{"compound": "(10-11) GB in ruthenium decorated with N in void 3, in a supercell 2 times the size of the base cell", "method": "r2SCAN meta-GGA", "segregation energy per defect [eV]": -0.61, "GB energy [J/m²]": 0.2, "GB excess volume [Å]": 0.261}
{"compound": "reaction between H3Si-OSiH3 and HF", "method": "CCSD(T) at the basis limit", "activation barrier [eV]": 0.934, "energy of reaction (Δ_rE) [eV]": -0.179}
{"compound": "S-on-Ge defect in atomic layer 4 (site 3, next to 1 Ge and 3 Si atoms) of the Si0.5Ge0.5/amorphous Ti0.33(Si,Ge)0.67 junction, sample 4", "method": "HSE06 + SOC", "ΔE_seg (bulk reference) [eV]": -0.57, "change in n-type Schottky barrier height [eV]": -0.296}
{"compound": "wide sample 3 of an amorphous Ti0.50(Si,Ge)0.50 contact to Si0.5Ge0.5 with Se inserted in a void within the film (site 1, next to 2 Ti, 4 Ge and 3 Si)", "method": "HSE06 + SOC", "ΔE_seg (bulk reference) [eV]": -1.76, "change in n-type Schottky barrier height [eV]": -0.116}
{"compound": "Li migration in the +1 charge state along O-Si⁴⁺-O at the Si(001)/SiO2 interface under +1.0% strain (model B, around site 30, Si-O-Si angles 153° and 157°)", "method": "HSE06 (CP2K, on a learned potential's structure)", "migration barrier height ΔE_m [eV]": 0.3}
{"compound": "In for Si in plane 5 (site 3, with 4 Si as neighbours) at a contact of amorphous Ti0.50Si0.50 on Si, sample 8", "method": "a tunnelling model on HSE06 + SOC", "log10 of the specific contact resistance in Ω cm²": -9.30}
{"compound": "Σ3(112) twin boundary in W with H occupying interstitial position 3", "method": "r2SCAN meta-GGA", "GB excess volume [Å]": 0.185, "area-specific resistance (ASR) [fΩ m²]": 1.038}
{"compound": "a Σ27(115) grain boundary in Cu, second form, with S in hole 3", "method": "r2SCAN (CP2K, on a learned potential's structure, transmission mesh ang: 130)", "area-specific resistance (ASR) [fΩ m²]": 0.656}
{"compound": "aluminum in place of germanium at site 13, coordinated to 8 Ti and 1 Si, inside the amorphous Ti0.50(Si,Ge)0.50 layer contacting the Si0.5Ge0.5 substrate (sample 3)", "method": "r2SCAN (VASP, unrelaxed, k points: 4)", "ΔE_seg (bulk reference) [eV]": 0.06, "change in n-type Schottky barrier height [eV]": -0.001}
{"compound": "Sb migration along the O-Si⁴⁺-O path in amorphous SiO2 (model C, around site 60, Si-O-Si angles 131° and 129°)", "method": "HSE06 hybrid DFT", "ΔE_f referenced to the same atom in the Si crystal [eV]": 3.60, "energy difference for the hop (final minus initial) [eV]": 0.470, "migration barrier height ΔE_m [eV]": 1.87}
{"compound": "chemisorbed oxygen on Co(0001) dosed at 400 K with 30 L of O2", "method": "kinetic Monte Carlo on the mean of r2SCAN and BEEF-vdW", "remark": "a bulk oxide is more stable", "O_ads coverage [ML]": 0.34}
{"compound": "C atom diffusing along Si(0)–Si(II)–O at the model B (001) Si–SiO2 interface (entry 38, 2.33 Å Si–Si bond, 147° Si–O–Si angle)", "method": "r2SCAN (CP2K, relaxed, arrangements: 3, test path: True)", "migration barrier height ΔE_m [eV]": 2.57}
{"compound": "(10-13) grain boundary in ruthenium where C atoms occupy voids 1 and 3 and O occupies void 2", "method": "PET-MAD (a learned potential)", "segregation energy per defect [eV]": -0.58, "GB excess volume [Å]": 0.845}
{"compound": "Σ13(510) Mo grain boundary with S and C at interstitial sites 1 and 2, respectively, in a 2-fold supercell", "method": "r2SCAN meta-GGA", "GB excess volume [Å]": 0.548, "area-specific resistance (ASR) [fΩ m²]": 0.878}
{"compound": "Bi hopping along Si⁰-Si³⁺-O at a Si(001)/SiO2 interface, model A (entry 1: Si-Si 2.39 Å, Si-O-Si 118°)", "method": "HSE06 hybrid DFT", "energy difference for the hop (final minus initial) [eV]": 0.360, "migration barrier height ΔE_m [eV]": 1.01}
{"compound": "atomic oxygen on the Fe monolayer supported on Co(0001) at a strain of +5%", "method": "the mean of r2SCAN and BEEF-vdW", "E_ad of O at 1/4 ML coverage [eV]": -3.83, "ΔE_swap of the top two layers with O adsorbed [eV per atom]": 0.20}
{"compound": "a Σ3(112) grain boundary in Cu with its roomy atom taken out, in a 2-fold cell", "method": "r2SCAN meta-GGA", "segregation energy per defect [eV]": -0.141, "GB energy [J/m²]": 1.208, "GB excess volume [Å]": 0.432}
{"compound": "a Σ13(320) grain boundary in Mo with C for its roomy atom", "method": "r2SCAN meta-GGA", "GB excess volume [Å]": 0.431, "area-specific resistance (ASR) [fΩ m²]": 0.867}
{"compound": "oxygen on a monolayer of Ni on Cu on Ni(111) at -4.5% strain", "method": "the mean of r2SCAN and BEEF-vdW", "remark": "a layer is far from its own lattice", "E_ad of O at 1/4 ML coverage [eV]": -2.21, "energy of adsorption of additional oxygen from 1/4 up to 1/2 monolayer coverage [eV]": -0.8}
{"compound": "C in a void of the film (site 1, with no as neighbours) at a contact of amorphous Ti0.50Si0.50 on Si, sample 12", "method": "r2SCAN meta-GGA", "change in volume relative to the undoped structure [Å³]": 9.40, "energy remaining after the dopant is removed [eV]": 0.00038, "residual volume change after dopant removal (absolute value) [Å³]": 0.12}
{"compound": "B-for-Si substitution at plane 4, site 4 (4-fold coordinated by Si) in a-Ti0.33Si0.67-on-Si contact sample 4", "method": "r2SCAN (our DFT code, unrelaxed, k points: 4)", "ΔE_seg (bulk reference) [eV]": -0.05, "change in n-type Schottky barrier height [eV]": 0.770}
{"compound": "P for Si in plane 1 (site 5, with 1 Ti and 4 Si as neighbours) at a contact of amorphous Ti0.50Si0.50 on Si, wide sample 6", "method": "r2SCAN (VASP, unrelaxed, cutoff ev: 450, datasets: semicore)", "ΔE_seg (bulk reference) [eV]": -0.4, "change in n-type Schottky barrier height [eV]": -0.098}
{"compound": "oxygen adsorbed on a single atomic layer of molybdenum on rhenium (0001)", "method": "HSE06 (our DFT code, free layers: 2, k points: 12, layers: 4)", "E_ad of O at 1/4 ML coverage [eV]": -4.59, "ΔΦ at 1/4 ML [eV]": -0.23}
{"compound": "O/Ru(1 ML)/Rh/Ru(0001) system subjected to -1% strain", "method": "r2SCAN (VASP, free layers: 2, k points: 12, layers: 4)", "E_ad of O at 1/4 ML coverage [eV]": -3.00, "ν_⊥(O) at 1/4 ML [cm-1]": 500}